DFT results

HSEsol gives Cu3Au-type Cu3Pd a lowest optical phonon at the zone centre (negative if imaginary) of 149.9 cm⁻¹.

SOGGA gives Mg7In intermetallic (Fm-3m) a formation energy of 0.0 eV per atom.

MACE-MPA-0 (machine-learned potential) gives Pt2Cu2InSn intermetallic (I4mm) a shear modulus (Hill average) of 38.85 GPa, a Young's modulus (Hill average) of 105.1 GPa, an elastic constant C11 of 149.1 GPa, an elastic constant C12 of 98.37 GPa, an elastic constant C13 of 100.7 GPa and an elastic constant C33 of 175.8 GPa.

r2SCAN predicts that CdHfO3 (cadmium hafnium oxide) (Cmcm) (at the lattice parameters of CaHfO3) has a calculated band gap of 3.1 eV.

HSE06 predicts that Hf2InGa intermetallic (P4/mmm) has a lowest optical phonon at the zone centre (negative if imaginary) of 81.86 cm⁻¹.

optB88-vdW predicts that Ta2Al3Si (tantalum aluminum silicide) (Fmmm) has a volume of 20 Å³ per atom.

rVV10 gives Sb2Se (P4/nmm) a density of states within about 0.2 eV of the Fermi level of 0.526 states/eV per atom.

HSE06 predicts that MgPb2SnS4 (magnesium lead tin sulfide) (P2/m) (-1.2% [100] uniaxial strain) has a volume of 24 Å³ per atom.

HSE06 gives Mn3LiS4F2 (P-3m1) (+2% strain along [11-20], no Poisson relaxation) a calculated band gap of 0.0 eV.

r2SCAN gives SnCuLiMgS4 (I-4) (ε_biax = +2% in the (001) plane) an energy relative to the unstrained cell of 3.241 meV/atom and a mean in-plane stress, positive in tension of 1.195 GPa.

LDA gives La2PdNiSb2 (lanthanum palladium nickel antimonide) (P-6m2) a calculated band gap of 0.0 eV.

HSE06 predicts that Y4AsP2Se (P2/m) has a bulk modulus of 87 GPa.

PBEsol predicts that W4CuAgAl6 intermetallic (C2/m) has a volume of 15 Å³ per atom.

PBEsol predicts that A15 SnV3 ((001) plane strained biaxially by +1%, remaining dimensions unchanged) has a lowest optical phonon at the zone centre (negative if imaginary) of 86.98 cm⁻¹.

r2SCAN gives chalcopyrite CuInS2 (I-42d) a highest zone-centre vibration of the computed cell of 319.9 cm⁻¹.

r²SCAN+rVV10 gives Pb2TeCl2 (R-3m) a volume of 32 Å³ per atom.

HSE06 gives Zr4RhCu intermetallic (Cmmm) a formation energy of -0.4 eV per atom.

SevenNet-0 (machine-learned potential) gives CsNaCrCl6 (cesium sodium chromium chloride) (P312) a shear modulus (Hill average) of 3.85 GPa, a Young's modulus (Hill average) of 10.72 GPa, an elastic constant C11 of 25.00 GPa, an elastic constant C12 of 17.17 GPa, an elastic constant C13 of 11.88 GPa and an elastic constant C33 of 19.89 GPa.

PET-OMAD-S (machine-learned potential) predicts that AlPtCu4 intermetallic (F-43m) has a lowest optical phonon at the zone centre (negative if imaginary) of 33.39 cm⁻¹.

HSE06 gives AgPt2Si (silver platinum silicide) (C2/m) (remark: doubtful: it includes the strain energy of another functional's geometry) a formation energy of -0.4 eV per atom.

MACE-MPA-0 (machine-learned potential) gives Sc2In2AlN5 (R-3m) an elastic constant C44 of 100.9 GPa, a Poisson's ratio (Hill average) of 0.264, a longitudinal speed of sound in a polycrystal of 7.575 km/s, a transverse speed of sound in a polycrystal of 4.287 km/s and an elastic Debye temperature of 629.7 K.

LDA predicts that YCoSi (yttrium cobalt silicide) (P4/nmm) has a net magnetic moment of 0.0 μB per atom.

r2SCAN gives Mg5Se2Te3 (I-4m2) (+1.6% uniaxial strain along [001], other dimensions held) a mean distance to the nearest neighbour of 2.708 Å, a shortest distance from Se to its first shell of neighbours of 2.620 Å and a longest distance from Se to its first shell of neighbours of 2.628 Å.

r²SCAN+rVV10 gives Mg2HgI6 (magnesium mercury iodide) (C2/m) a mean distance from the Hg site to its 6 nearest neighbours of 3.013 Å.